Computed values

At the binary-encounter-Bethe (BEB) theory on Hartree-Fock orbitals with an ωB97M-V threshold level, gaseous PO2F (name: fluorodioxophosphorus) (remark: not checked against measurements) shows a ⟨σ_ion v⟩ for Maxwellian electrons at kT_e = 2 eV of 1.9e-17 m³/s, a ⟨σ_ion v⟩ for Maxwellian electrons at kT_e = 3 eV of 2.8e-16 m³/s and a ⟨σ_ion v⟩ for Maxwellian electrons at kT_e = 5 eV of 3.1e-15 m³/s.

According to binary-encounter-Bethe (BEB) theory on G0W0 levels//ωB97X-D3(BJ), gaseous GaMe2(OPh) (name: dimethyl(phenoxo)gallium) (remark: not checked against measurements) has a ⟨σ_ion v⟩ for Maxwellian electrons at kT_e = 2 eV of 8.9e-16 m³/s, a ⟨σ_ion v⟩ for Maxwellian electrons at kT_e = 3 eV of 6.2e-15 m³/s, a ⟨σ_ion v⟩ for Maxwellian electrons at kT_e = 5 eV of 3.6e-14 m³/s and a ⟨σ_ion v⟩ for Maxwellian electrons at kT_e = 10 eV of 1.8e-13 m³/s.